{"compound": "monoclinic AlAg₂ZnBa₄", "space_group": "No. 5", "method": "MACE-MPA-0 (machine-learned potential)", "isotropic aggregate VS [km/s]": 1.335, "elastic Debye temperature θD [K]": 133.4}